{"formula": "Ge2SiC", "sg": "P-4m2", "case": "at 3 GPa", "xc": "TPSS", "atomic volume [Å³ per atom]": 16}
{"formula": "Cd2HgSe3", "sg": "Cc", "case": "+1.5% biaxial strain in the (001) plane", "xc": "HSEsol", "atomic volume [Å³ per atom]": 29}
{"formula": "ScInW2O8", "sg": "P-3m1", "case": "at 2 GPa", "xc": "DFT-PBEsol", "atomic volume [Å³ per atom]": 17}
{"formula": "hexagonal MgCdSSe", "sg": "P63mc", "xc": "DFT (LDA)", "atomic volume [Å³ per atom]": 25}